Calculated properties

Calculations on K3Au5Tl (space group Imma) (r2SCAN structure, axes a < c < b) with r2SCAN with spin–orbit coupling + Boltzmann transport with a constant mean free path (remark: not checked against measurements) yield a transverse ordinary magnetoresistance Δρ/ρ0 (three-axis mean, B × mean free path = 100 T·nm) of 3.5 %, a transverse ordinary magnetoresistance Δρ/ρ0 (three-axis mean, B × mean free path = 1000 T·nm) of 83 %, a longitudinal orbital MR ratio [ρ(B) − ρ(0)]/ρ(0) at Bℓ = 100 T nm, three-axis mean of 2.0 % and a longitudinal orbital MR ratio [ρ(B) − ρ(0)]/ρ(0) at Bℓ = 1000 T nm, three-axis mean of 29 %.
Calculations on CaPb₃ (space group Pm3̄m, No. 221) (r2SCAN structure) with r2SCAN with spin–orbit coupling + Boltzmann transport with a constant mean free path (remark: not checked against measurements; the lattice has imaginary phonons at 295 K in one or more functionals) yield a transverse ordinary magnetoresistance Δρ/ρ0 (three-axis mean, B × mean free path = 100 T·nm) of 3.1 %, a transverse ordinary magnetoresistance Δρ/ρ0 (three-axis mean, B × mean free path = 1000 T·nm) of 67 %, a longitudinal orbital MR ratio [ρ(B) − ρ(0)]/ρ(0) at Bℓ = 100 T nm, three-axis mean of 0.60 % and a longitudinal orbital MR ratio [ρ(B) − ρ(0)]/ρ(0) at Bℓ = 1000 T nm, three-axis mean of 7.7 %.
With LAK + Boltzmann transport with a constant mean free path, we obtain for rock-salt CNb (space group Fm3̄m, No. 225) (r2SCAN structure) (remark: not checked against measurements) a transverse ordinary magnetoresistance Δρ/ρ0 (three-axis mean, B × mean free path = 100 T·nm) of 0.25 %, a transverse ordinary magnetoresistance Δρ/ρ0 (three-axis mean, B × mean free path = 1000 T·nm) of 11 %, a longitudinal orbital MR ratio [ρ(B) − ρ(0)]/ρ(0) at Bℓ = 100 T nm, three-axis mean of 0.090 % and a longitudinal orbital MR ratio [ρ(B) − ρ(0)]/ρ(0) at Bℓ = 1000 T nm, three-axis mean of 2.9 %.
With r2SCAN + Boltzmann transport with a constant mean free path, we obtain for Au₄KSn₂ (space group I4̄c2, No. 120) (r2SCAN structure) (remark: not checked against measurements) a transverse ordinary magnetoresistance Δρ/ρ0 (three-axis mean, B × mean free path = 100 T·nm) of 4.9 %, a transverse ordinary magnetoresistance Δρ/ρ0 (three-axis mean, B × mean free path = 1000 T·nm) of 86 %, a longitudinal orbital MR ratio [ρ(B) − ρ(0)]/ρ(0) at Bℓ = 100 T nm, three-axis mean of 1.8 % and a longitudinal orbital MR ratio [ρ(B) − ρ(0)]/ρ(0) at Bℓ = 1000 T nm, three-axis mean of 25 %.
With r2SCAN + Boltzmann transport with a constant mean free path, we obtain for LaRhSi3 (space group I4mm) (r2SCAN structure) (remark: not checked against measurements) a transverse ordinary magnetoresistance Δρ/ρ0 (three-axis mean, B × mean free path = 100 T·nm) of 0.81 %, a transverse ordinary magnetoresistance Δρ/ρ0 (three-axis mean, B × mean free path = 1000 T·nm) of 31 %, a longitudinal orbital MR ratio [ρ(B) − ρ(0)]/ρ(0) at Bℓ = 100 T nm, three-axis mean of 0.37 % and a longitudinal orbital MR ratio [ρ(B) − ρ(0)]/ρ(0) at Bℓ = 1000 T nm, three-axis mean of 13 %.
Calculations on NiAs2 (space group Pbca) (r2SCAN structure, axes a < b < c) with HSE06 + Boltzmann transport with a constant mean free path (remark: not checked against measurements) yield a transverse ordinary magnetoresistance Δρ/ρ0 (three-axis mean, B × mean free path = 100 T·nm) of 3.9 %, a transverse ordinary magnetoresistance Δρ/ρ0 (three-axis mean, B × mean free path = 1000 T·nm) of 120 %, a longitudinal orbital MR ratio [ρ(B) − ρ(0)]/ρ(0) at Bℓ = 100 T nm, three-axis mean of 1.0 % and a longitudinal orbital MR ratio [ρ(B) − ρ(0)]/ρ(0) at Bℓ = 1000 T nm, three-axis mean of 14 %.
Calculations on Cu₂LiSn (space group P6₃/mmc, No. 194) (r2SCAN structure) with LAK + Boltzmann transport with a constant mean free path (remark: not checked against measurements) yield a transverse ordinary magnetoresistance Δρ/ρ0 (three-axis mean, B × mean free path = 100 T·nm) of 1.3 %, a transverse ordinary magnetoresistance Δρ/ρ0 (three-axis mean, B × mean free path = 1000 T·nm) of 23 %, a longitudinal orbital MR ratio [ρ(B) − ρ(0)]/ρ(0) at Bℓ = 100 T nm, three-axis mean of 0.40 % and a longitudinal orbital MR ratio [ρ(B) − ρ(0)]/ρ(0) at Bℓ = 1000 T nm, three-axis mean of 6.7 %.
With PBEsol + Boltzmann transport with a constant mean free path, we obtain for Pd₇Se₂ (space group P2₁/c, No. 14) (r2SCAN structure, axes b < a < c) (remark: not checked against measurements) a transverse ordinary magnetoresistance Δρ/ρ0 (three-axis mean, B × mean free path = 100 T·nm) of 3.9 %, a transverse ordinary magnetoresistance Δρ/ρ0 (three-axis mean, B × mean free path = 1000 T·nm) of 81 %, a longitudinal orbital MR ratio [ρ(B) − ρ(0)]/ρ(0) at Bℓ = 100 T nm, three-axis mean of 2.4 % and a longitudinal orbital MR ratio [ρ(B) − ρ(0)]/ρ(0) at Bℓ = 1000 T nm, three-axis mean of 40 %.
With r2SCAN with spin–orbit coupling + Boltzmann transport with a constant mean free path, we obtain for Nb₆Sn₆Y (space group P6/mmm, No. 191) (r2SCAN structure) (remark: not checked against measurements) a transverse ordinary magnetoresistance Δρ/ρ0 (three-axis mean, B × mean free path = 100 T·nm) of 2.6 %, a transverse ordinary magnetoresistance Δρ/ρ0 (three-axis mean, B × mean free path = 1000 T·nm) of 54 %, a longitudinal orbital MR ratio [ρ(B) − ρ(0)]/ρ(0) at Bℓ = 100 T nm, three-axis mean of 0.85 % and a longitudinal orbital MR ratio [ρ(B) − ρ(0)]/ρ(0) at Bℓ = 1000 T nm, three-axis mean of 12 %.
With LAK + Boltzmann transport with a constant mean free path, we obtain for AgSb₂Y (space group P4/nmm, No. 129) (r2SCAN structure) (remark: not checked against measurements) a transverse ordinary magnetoresistance Δρ/ρ0 (three-axis mean, B × mean free path = 100 T·nm) of 3.8 %, a transverse ordinary magnetoresistance Δρ/ρ0 (three-axis mean, B × mean free path = 1000 T·nm) of 100 %, a longitudinal orbital MR ratio [ρ(B) − ρ(0)]/ρ(0) at Bℓ = 100 T nm, three-axis mean of 2.5 % and a longitudinal orbital MR ratio [ρ(B) − ρ(0)]/ρ(0) at Bℓ = 1000 T nm, three-axis mean of 33 %.
Calculations on A7 P (space group R3̄m, No. 166) (r2SCAN structure) with PBEsol + Boltzmann transport with a constant mean free path (remark: not checked against measurements; without dispersion, so weakly bound layers or chains may lie too far apart) yield a transverse ordinary magnetoresistance Δρ/ρ0 (three-axis mean, B × mean free path = 100 T·nm) of 4.8 %, a transverse ordinary magnetoresistance Δρ/ρ0 (three-axis mean, B × mean free path = 1000 T·nm) of 130 %, a longitudinal orbital MR ratio [ρ(B) − ρ(0)]/ρ(0) at Bℓ = 100 T nm, three-axis mean of 2.3 % and a longitudinal orbital MR ratio [ρ(B) − ρ(0)]/ρ(0) at Bℓ = 1000 T nm, three-axis mean of 40 %.
With HSE06 + Boltzmann transport with a constant mean free path, we obtain for SrAu2Ge2 (space group I4/mmm) (r2SCAN structure) (remark: not checked against measurements) a transverse ordinary magnetoresistance Δρ/ρ0 (three-axis mean, B × mean free path = 100 T·nm) of 0.95 %, a transverse ordinary magnetoresistance Δρ/ρ0 (three-axis mean, B × mean free path = 1000 T·nm) of 24 %, a longitudinal orbital MR ratio [ρ(B) − ρ(0)]/ρ(0) at Bℓ = 100 T nm, three-axis mean of 0.22 % and a longitudinal orbital MR ratio [ρ(B) − ρ(0)]/ρ(0) at Bℓ = 1000 T nm, three-axis mean of 7.5 %.
Calculations on CoGa₃ (space group P4₂/mnm, No. 136) (r2SCAN structure) with r2SCAN + Boltzmann transport with a constant mean free path (remark: not checked against measurements) yield a transverse ordinary magnetoresistance Δρ/ρ0 (three-axis mean, B × mean free path = 100 T·nm) of 2.3 %, a transverse ordinary magnetoresistance Δρ/ρ0 (three-axis mean, B × mean free path = 1000 T·nm) of 72 %, a longitudinal orbital MR ratio [ρ(B) − ρ(0)]/ρ(0) at Bℓ = 100 T nm, three-axis mean of 1.8 % and a longitudinal orbital MR ratio [ρ(B) − ρ(0)]/ρ(0) at Bℓ = 1000 T nm, three-axis mean of 39 %.
Calculations on LiSrGe2 (space group Pnma) (r2SCAN structure, axes b < a < c) with HSE06 + Boltzmann transport with a constant mean free path (remark: not checked against measurements) yield a transverse ordinary magnetoresistance Δρ/ρ0 (three-axis mean, B × mean free path = 100 T·nm) of 0.75 %, a transverse ordinary magnetoresistance Δρ/ρ0 (three-axis mean, B × mean free path = 1000 T·nm) of 37 %, a longitudinal orbital MR ratio [ρ(B) − ρ(0)]/ρ(0) at Bℓ = 100 T nm, three-axis mean of 0.47 % and a longitudinal orbital MR ratio [ρ(B) − ρ(0)]/ρ(0) at Bℓ = 1000 T nm, three-axis mean of 14 %.
With PBEsol + Boltzmann transport with a constant mean free path, we obtain for RbTe₆ (space group C2/c, No. 15) (r2SCAN structure, axes b < a < c) (remark: not checked against measurements; without dispersion, so weakly bound layers or chains may lie too far apart) a transverse ordinary magnetoresistance Δρ/ρ0 (three-axis mean, B × mean free path = 100 T·nm) of 2.6 %, a transverse ordinary magnetoresistance Δρ/ρ0 (three-axis mean, B × mean free path = 1000 T·nm) of 130 %, a longitudinal orbital MR ratio [ρ(B) − ρ(0)]/ρ(0) at Bℓ = 100 T nm, three-axis mean of 1.4 % and a longitudinal orbital MR ratio [ρ(B) − ρ(0)]/ρ(0) at Bℓ = 1000 T nm, three-axis mean of 53 %.
Calculations on GaLi₂ (space group Cmcm, No. 63) (r2SCAN structure, axes c < a < b) with LAK + Boltzmann transport with a constant mean free path (remark: not checked against measurements) yield a transverse ordinary magnetoresistance Δρ/ρ0 (three-axis mean, B × mean free path = 100 T·nm) of 1.2 %, a transverse ordinary magnetoresistance Δρ/ρ0 (three-axis mean, B × mean free path = 1000 T·nm) of 23 %, a longitudinal orbital MR ratio [ρ(B) − ρ(0)]/ρ(0) at Bℓ = 100 T nm, three-axis mean of 0.22 % and a longitudinal orbital MR ratio [ρ(B) − ρ(0)]/ρ(0) at Bℓ = 1000 T nm, three-axis mean of 7.0 %.
With LAK + Boltzmann transport with a constant mean free path, we obtain for D03 Ni₃Sb (r2SCAN structure) (remark: not checked against measurements; the lattice has imaginary phonons at 295 K in one or more functionals) a transverse ordinary magnetoresistance Δρ/ρ0 (three-axis mean, B × mean free path = 100 T·nm) of 0.42 %, a transverse ordinary magnetoresistance Δρ/ρ0 (three-axis mean, B × mean free path = 1000 T·nm) of 12 %, a longitudinal orbital MR ratio [ρ(B) − ρ(0)]/ρ(0) at Bℓ = 100 T nm, three-axis mean of 0.30 % and a longitudinal orbital MR ratio [ρ(B) − ρ(0)]/ρ(0) at Bℓ = 1000 T nm, three-axis mean of 8.2 %.
Calculations on AlCTi₂ MAX phase (r2SCAN structure) with HSE06 + Boltzmann transport with a constant mean free path (remark: not checked against measurements) yield a transverse ordinary magnetoresistance Δρ/ρ0 (three-axis mean, B × mean free path = 100 T·nm) of 1.0 %, a transverse ordinary magnetoresistance Δρ/ρ0 (three-axis mean, B × mean free path = 1000 T·nm) of 32 %, a longitudinal orbital MR ratio [ρ(B) − ρ(0)]/ρ(0) at Bℓ = 100 T nm, three-axis mean of 0.34 % and a longitudinal orbital MR ratio [ρ(B) − ρ(0)]/ρ(0) at Bℓ = 1000 T nm, three-axis mean of 5.7 %.
Calculations on HLiPd (space group P4/mmm, No. 123) (r2SCAN structure) with r2SCAN + Boltzmann transport with a constant mean free path (remark: not checked against measurements) yield a transverse ordinary magnetoresistance Δρ/ρ0 (three-axis mean, B × mean free path = 100 T·nm) of 0.18 %, a transverse ordinary magnetoresistance Δρ/ρ0 (three-axis mean, B × mean free path = 1000 T·nm) of 9.3 %, a longitudinal orbital MR ratio [ρ(B) − ρ(0)]/ρ(0) at Bℓ = 100 T nm, three-axis mean of 0.014 % and a longitudinal orbital MR ratio [ρ(B) − ρ(0)]/ρ(0) at Bℓ = 1000 T nm, three-axis mean of 0.79 %.
Calculations on Cu₄Nb₅Si₄ (space group I4/m, No. 87) (r2SCAN structure) with r2SCAN with spin–orbit coupling + Boltzmann transport with a constant mean free path (remark: not checked against measurements) yield a transverse ordinary magnetoresistance Δρ/ρ0 (three-axis mean, B × mean free path = 100 T·nm) of 2.4 %, a transverse ordinary magnetoresistance Δρ/ρ0 (three-axis mean, B × mean free path = 1000 T·nm) of 58 %, a longitudinal orbital MR ratio [ρ(B) − ρ(0)]/ρ(0) at Bℓ = 100 T nm, three-axis mean of 1.2 % and a longitudinal orbital MR ratio [ρ(B) − ρ(0)]/ρ(0) at Bℓ = 1000 T nm, three-axis mean of 27 %.
With r2SCAN + Boltzmann transport with a constant mean free path, we obtain for C40 NbSi2 (space group P6222) (r2SCAN structure) (remark: not checked against measurements) a transverse ordinary magnetoresistance Δρ/ρ0 (three-axis mean, B × mean free path = 100 T·nm) of 0.59 %, a transverse ordinary magnetoresistance Δρ/ρ0 (three-axis mean, B × mean free path = 1000 T·nm) of 26 %, a longitudinal orbital MR ratio [ρ(B) − ρ(0)]/ρ(0) at Bℓ = 100 T nm, three-axis mean of 0.46 % and a longitudinal orbital MR ratio [ρ(B) − ρ(0)]/ρ(0) at Bℓ = 1000 T nm, three-axis mean of 19 %.
With r2SCAN + Boltzmann transport with a constant mean free path, we obtain for AuClTe₂ (space group Cmcm, No. 63) (r2SCAN structure, axes a < c < b) (remark: not checked against measurements; without dispersion, so weakly bound layers or chains may lie too far apart; its Fermi surface is small, so slight doping could change this greatly) a transverse ordinary magnetoresistance Δρ/ρ0 (three-axis mean, B × mean free path = 100 T·nm) of 3.3 %, a transverse ordinary magnetoresistance Δρ/ρ0 (three-axis mean, B × mean free path = 1000 T·nm) of 190 %, a longitudinal orbital MR ratio [ρ(B) − ρ(0)]/ρ(0) at Bℓ = 100 T nm, three-axis mean of 2.1 % and a longitudinal orbital MR ratio [ρ(B) − ρ(0)]/ρ(0) at Bℓ = 1000 T nm, three-axis mean of 58 %.
Calculations on InP3 (space group R-3m) (r2SCAN structure) with r2SCAN + Boltzmann transport with a constant mean free path (remark: not checked against measurements) yield a transverse ordinary magnetoresistance Δρ/ρ0 (three-axis mean, B × mean free path = 100 T·nm) of 2.4 %, a transverse ordinary magnetoresistance Δρ/ρ0 (three-axis mean, B × mean free path = 1000 T·nm) of 83 %, a longitudinal orbital MR ratio [ρ(B) − ρ(0)]/ρ(0) at Bℓ = 100 T nm, three-axis mean of 0.86 % and a longitudinal orbital MR ratio [ρ(B) − ρ(0)]/ρ(0) at Bℓ = 1000 T nm, three-axis mean of 13 %.
With r2SCAN with spin–orbit coupling + Boltzmann transport with a constant mean free path, we obtain for Ge₃IrSr (space group I4mm, No. 107) (r2SCAN structure) (remark: not checked against measurements) a transverse ordinary magnetoresistance Δρ/ρ0 (three-axis mean, B × mean free path = 100 T·nm) of 0.82 %, a transverse ordinary magnetoresistance Δρ/ρ0 (three-axis mean, B × mean free path = 1000 T·nm) of 29 %, a longitudinal orbital MR ratio [ρ(B) − ρ(0)]/ρ(0) at Bℓ = 100 T nm, three-axis mean of 0.32 % and a longitudinal orbital MR ratio [ρ(B) − ρ(0)]/ρ(0) at Bℓ = 1000 T nm, three-axis mean of 11 %.
Calculations on B₃CoW₃ (space group Cmcm, No. 63) (r2SCAN structure, axes a < b < c) with PBEsol + Boltzmann transport with a constant mean free path (remark: not checked against measurements) yield a transverse ordinary magnetoresistance Δρ/ρ0 (three-axis mean, B × mean free path = 100 T·nm) of 4.3 %, a transverse ordinary magnetoresistance Δρ/ρ0 (three-axis mean, B × mean free path = 1000 T·nm) of 93 %, a longitudinal orbital MR ratio [ρ(B) − ρ(0)]/ρ(0) at Bℓ = 100 T nm, three-axis mean of 2.2 % and a longitudinal orbital MR ratio [ρ(B) − ρ(0)]/ρ(0) at Bℓ = 1000 T nm, three-axis mean of 31 %.
With PBEsol + Boltzmann transport with a constant mean free path, we obtain for Ru₅Si₃ (space group Pbam, No. 55) (r2SCAN structure, axes c < a < b) (remark: not checked against measurements) a transverse ordinary magnetoresistance Δρ/ρ0 (three-axis mean, B × mean free path = 100 T·nm) of 2.5 %, a transverse ordinary magnetoresistance Δρ/ρ0 (three-axis mean, B × mean free path = 1000 T·nm) of 47 %, a longitudinal orbital MR ratio [ρ(B) − ρ(0)]/ρ(0) at Bℓ = 100 T nm, three-axis mean of 1.1 % and a longitudinal orbital MR ratio [ρ(B) − ρ(0)]/ρ(0) at Bℓ = 1000 T nm, three-axis mean of 20 %.
Calculations on PtTe₂ (space group P3̄m1, No. 164) (r2SCAN structure) with PBEsol + Boltzmann transport with a constant mean free path (remark: not checked against measurements; without dispersion, so weakly bound layers or chains may lie too far apart) yield a transverse ordinary magnetoresistance Δρ/ρ0 (three-axis mean, B × mean free path = 100 T·nm) of 2.0 %, a transverse ordinary magnetoresistance Δρ/ρ0 (three-axis mean, B × mean free path = 1000 T·nm) of 61 %, a longitudinal orbital MR ratio [ρ(B) − ρ(0)]/ρ(0) at Bℓ = 100 T nm, three-axis mean of 1.5 % and a longitudinal orbital MR ratio [ρ(B) − ρ(0)]/ρ(0) at Bℓ = 1000 T nm, three-axis mean of 47 %.
Calculations on Bi₃In₅ (space group I4/mcm, No. 140) (r2SCAN structure) with PBEsol + Boltzmann transport with a constant mean free path (remark: not checked against measurements; without dispersion, so weakly bound layers or chains may lie too far apart) yield a transverse ordinary magnetoresistance Δρ/ρ0 (three-axis mean, B × mean free path = 100 T·nm) of 11 %, a transverse ordinary magnetoresistance Δρ/ρ0 (three-axis mean, B × mean free path = 1000 T·nm) of 190 %, a longitudinal orbital MR ratio [ρ(B) − ρ(0)]/ρ(0) at Bℓ = 100 T nm, three-axis mean of 6.6 % and a longitudinal orbital MR ratio [ρ(B) − ρ(0)]/ρ(0) at Bℓ = 1000 T nm, three-axis mean of 62 %.
With HSE06 + Boltzmann transport with a constant mean free path, we obtain for LiPd (space group P6̄m2, No. 187) (r2SCAN structure) (remark: not checked against measurements) a transverse ordinary magnetoresistance Δρ/ρ0 (three-axis mean, B × mean free path = 100 T·nm) of 0.17 %, a transverse ordinary magnetoresistance Δρ/ρ0 (three-axis mean, B × mean free path = 1000 T·nm) of 8.6 %, a longitudinal orbital MR ratio [ρ(B) − ρ(0)]/ρ(0) at Bℓ = 100 T nm, three-axis mean of 0.006 % and a longitudinal orbital MR ratio [ρ(B) − ρ(0)]/ρ(0) at Bℓ = 1000 T nm, three-axis mean of 0.22 %.
With HSE06 + Boltzmann transport with a constant mean free path, we obtain for CLa₃Tl (space group Pm3̄m, No. 221) (r2SCAN structure) (remark: not checked against measurements) a transverse ordinary magnetoresistance Δρ/ρ0 (three-axis mean, B × mean free path = 100 T·nm) of 6.1 %, a transverse ordinary magnetoresistance Δρ/ρ0 (three-axis mean, B × mean free path = 1000 T·nm) of 130 %, a longitudinal orbital MR ratio [ρ(B) − ρ(0)]/ρ(0) at Bℓ = 100 T nm, three-axis mean of 2.9 % and a longitudinal orbital MR ratio [ρ(B) − ρ(0)]/ρ(0) at Bℓ = 1000 T nm, three-axis mean of 24 %.
Calculations on anti-NiAs-type NNb (r2SCAN structure) with r2SCAN with spin–orbit coupling + Boltzmann transport with a constant mean free path (remark: not checked against measurements) yield a transverse ordinary magnetoresistance Δρ/ρ0 (three-axis mean, B × mean free path = 100 T·nm) of 0.31 %, a transverse ordinary magnetoresistance Δρ/ρ0 (three-axis mean, B × mean free path = 1000 T·nm) of 21 %, a longitudinal orbital MR ratio [ρ(B) − ρ(0)]/ρ(0) at Bℓ = 100 T nm, three-axis mean of 0.017 % and a longitudinal orbital MR ratio [ρ(B) − ρ(0)]/ρ(0) at Bℓ = 1000 T nm, three-axis mean of 0.71 %.
Calculations on Cu₄Si₄Zr₃ (space group Immm, No. 71) (r2SCAN structure, axes a < b < c) with HSE06 + Boltzmann transport with a constant mean free path (remark: not checked against measurements) yield a transverse ordinary magnetoresistance Δρ/ρ0 (three-axis mean, B × mean free path = 100 T·nm) of 1.6 %, a transverse ordinary magnetoresistance Δρ/ρ0 (three-axis mean, B × mean free path = 1000 T·nm) of 46 %, a longitudinal orbital MR ratio [ρ(B) − ρ(0)]/ρ(0) at Bℓ = 100 T nm, three-axis mean of 0.87 % and a longitudinal orbital MR ratio [ρ(B) − ρ(0)]/ρ(0) at Bℓ = 1000 T nm, three-axis mean of 17 %.